r2SCAN gives PtAu2Zn (P4mm) a plasma frequency of 7.46 eV, a rms Fermi velocity of 11.0 ×10⁵ m/s, a resistivity times mean free path of 10.1 ×10⁻¹⁶ Ω m², a lowest plasma frequency of 7.23 eV, a highest plasma frequency of 7.89 eV and a resistivity times mean free path along best axis of 9.82 ×10⁻¹⁶ Ω m².
r2SCAN predicts that Nb9Mn4Ge (I4/mcm) has a nearest neighbours (Mn–Mn) of 2.55 Å, a nearest neighbours (Ge–Ge) of 2.58 Å and a nearest neighbours (Nb–Nb) of 2.58 Å.
r2SCAN gives Sr12Au5N2 (C2/m) a resistivity times mean free path along worst axis of 77.7 ×10⁻¹⁶ Ω m².
In the lab, CuIn3Se5 (phase not stated) shows a band gap of 1.23 eV. r2SCAN gives CuIn3Se5 (P1) a r2SCAN gap without the coupling of 0.58 eV.
r2SCAN predicts that TiNiRhCu (Pmmm) has an electrons per atom (filled shells, Cu 3d) of 9.7 and a band centre from the Fermi level (filled shells, Cu 3d) of -3.66 eV.
r2SCAN predicts that ZnMoN2 (P63/mmc) has an electron effective mass of 0.55 m_e.
r2SCAN+rVV10 gives cubic perovskite CsGeBr3 a shear modulus of 16.2 GPa, a Young's modulus of 40.9 GPa, a Poisson ratio of 0.26, a density of 4.46 g/cm³, a hydrostatic bulk modulus of 28.1 GPa and a universal anisotropy index of 0.62.
r2SCAN+U gives K2LiVCl6 (Fm-3m) an electron density of states mass of 6.5 m_e, an effective density of conduction states at 300 K of 4.2e+20 per cm³, a distance to the next conduction band of its spin of 1.19 eV, a hole mass of 8.7 m_e, a hole density of states mass of 10 m_e and an effective density of valence states at 300 K of 8.5e+20 per cm³.
r2SCAN gives CaPd4Ag2 (I4/mmm) a quadrupole coupling size (Pd) of 83.3 MHz, a highest NQR line (Pd) of 23.6 MHz, a field gradient Vzz (Ag) of -0.98 ×10²¹ V/m² and a field gradient's asymmetry (Ag) of 0.00.
r2SCAN predicts that MgPdPt (P63/mmc) has a formation energy of -0.60 eV/atom.
r2SCAN gives Pr(OH)2Cl (P21/m) an electron effective mass of 0.96 m_e.
r2SCAN predicts that Nb4Al2CN (P-3m1) has a calculated band gap of 0.00 eV.
r2SCAN predicts that Fe3Ni4 (I4/mmm) has a unscreened plasma energy of free electrons of 6.14 eV, a least unscreened plasma energy over polarisations of 5.89 eV, a plasmonic quality −ε1/ε2 at 633 nm of 0.28, a sunlight absorbed by an opaque piece of 35 %, a daylight through a 10 nm film of 20 % and a width of hyperbolic range of 0.00 eV.
r2SCAN+U predicts that NpV2O6 (C2/m) has a site moments (Np) of 2.65 μB and a site moments (V) of 0.82 μB.
r2SCAN gives TiNi2Pt8 (C2/m) an electrons per atom (filled shells, Ti 3d) of 2.7, a band centre from the Fermi level (filled shells, Ti 3d) of -3.04 eV, an electrons per atom (filled shells, Ni 3d) of 8.7, a band centre from the Fermi level (filled shells, Ni 3d) of -1.98 eV, an electrons per atom (filled shells, Pt 5d) of 9.0 and a band centre from the Fermi level (filled shells, Pt 5d) of -3.66 eV.
r2SCAN+rVV10 gives Li2ZrCl6 (P-31c) a quadrupole coupling size (Cl) of 8.16 MHz and a highest NQR line (Cl) of 4.09 MHz.
r2SCAN+rVV10 gives Eu3Bi2S4F4 (I4/mmm) a states at the Fermi level per eV per atom of its element (Eu 5d) of 0.024, a states at the Fermi level per eV per atom of its element (Eu 4f) of 4.12, a states at the Fermi level per eV per atom of its element (Bi 6s) of 0.006, a states at the Fermi level per eV per atom of its element (Bi 6p) of 0.55, a states at the Fermi level per eV per atom of its element (S 3p) of 0.059 and a states at the Fermi level per eV per atom of its element (F 2p) of 0.032.
r2SCAN+rVV10 gives FrNdCdSe3 (Cmcm) (remark: 4f levels left out) a calculated least direct gap of 2.41 eV, a calculated band gap with spin-orbit coupling of 2.27 eV and a calculated least direct gap with spin-orbit coupling of 2.27 eV.
r2SCAN predicts that La3Ni2Si7 (Cmmm) has a unscreened plasma energy of free electrons of 3.51 eV, a least unscreened plasma energy over polarisations of 2.17 eV, a lowest plasmon of 15.34 eV, a plasmonic quality −ε1/ε2 at 633 nm of 0.10, a sunlight absorbed by an opaque piece of 40 % and a daylight through a 10 nm film of 21 %.
r2SCAN+rVV10 predicts that La3SnO (C2/m) has a formation energy of -1.63 eV/atom.
r2SCAN predicts that La2NiP2 (P63/mmc) has a reflectance (450 nm) of 33 %, a reflectance (550 nm) of 41 %, a reflectance (633 nm) of 45 % and a reflectance (650 nm) of 44 %.
r2SCAN+rVV10 gives La4AuTe2Se (P2/m) a mean Bader charge (La) of 1.55 e, a mean Bader charge (Au) of -1.92 e, a mean Bader charge (Te) of -1.39 e and a mean Bader charge (Se) of -1.50 e.
r2SCAN gives Sc2NiZnC (P4/mmm) a mean Bader charge (Sc) of 1.59 e, a mean Bader charge (Ni) of -0.26 e, a mean Bader charge (Zn) of -1.20 e and a mean Bader charge (C) of -1.72 e.
r2SCAN gives SrPdGe2Si (I4mm) a calculated band gap of 0.00 eV.